Computed values

monoclinic Al$_{8}$Mo$_{3}$ [C2/m], 0.2 at.% excess Mo, monoclinic angle β = 101° / RPBE + transition-state theory with r2SCAN vibrations (remark: the same calculation in r2SCAN missed its lab check on diffusion in compounds; a lower path may exist) / Arrhenius activation energy at 300 °C of the net-transport (not tracer) diffusivity of Mo (along b): 2.05 eV / log10 of the net-transport (not tracer) diffusivity of Mo in cm²/s at 100 °C (along b): -33.2 / log10 of the net-transport (not tracer) diffusivity of Mo in cm²/s at 300 °C (along b): -23.5 / log10 of the net-transport (not tracer) diffusivity of Mo in cm²/s at 400 °C (along b): -20.8